formula & case & functional & remark & O 1s BE (vs. E_vac of the adsorbate-free surface, one-point calibration to experiment) [eV] & ΔE_B(O 1s) relative to the substrate line [eV] \\
\hline
amorphous SiO₂ with 4.1 OH groups/nm² & O atom (in a molecule with no bond to the surface; bonded to C and Si; one of 2 alike) of intact adsorbed (3-aminopropyl)triethoxysilane, θ = 0.69 nm⁻² & HSE06 ΔSCF on r2SCAN+rVV10 geometries & its lab check passed, but had no case like this; one small patch, and a learned potential made the glass; the surface is metastable, as it has a lower form & 537.70 & -0.47 \\